Simulation summary

α-cristobalite SiO2(101) with 4.9 single silanols per nm², surface O atom (bonded to H, and to C of the adsorbate; accepting an H bond from O, donating an H bond to O; 1.0 Å above the adsorbate-free surface's top heavy atom) beside reacted C2H2 (turned into C2H3O (with OH from the slab, on Si)), coverage 0.61 per nm² by r2SCAN+rVV10 (remark: other products may be lower) → bond length O-H 0.98 Å, bond length O-C (to the adsorbate) 1.36 Å, hydrogen-bond length from H to its acceptor (donated to O) 1.81 Å, hydrogen-bond length from H to its acceptor (accepted from O) 1.83 Å
amorphous Al<sub>2</sub>O<sub>3</sub> surface at a coverage of 7.2 OH per nm², surface O atom (bonded to H and Al, and to Al of the adsorbate; 0.1 Å below the adsorbate-free surface's top heavy atom) beside intact adsorbed AlMe2Cl, 0.90 nm⁻² coverage by r2SCAN+rVV10 (remark: one small patch, and a learned potential made the glass; the surface is metastable, as it has a lower form; a bond of the surface opens) → bond length O-H 0.96 Å, bond length O-Al 1.83 Å, bond length O-Al (to the adsorbate) 1.84 Å